Computed values

## F occupying an interstitial site at the coincidence-site-lattice (CSL) interface of tetragonal MoSi2(110) and WC-structured TaN(0001) with Ta termination, A = 0.71 nm² per solute, coincidence lattice of 4:9 surface meshes, azimuthal rotation 0.1°, TaN strained by 2.8% and 2.5%
GGA-PBEsol results
remark: the same calculation in r2SCAN missed its lab check; an idealized interface, with no sites tried inside the TaN; the conductor would break within itself first
Rice-Wang change in the work of separation per solute atom (negative if embrittling) (solute on the TaN fracture surface): -3.68 eV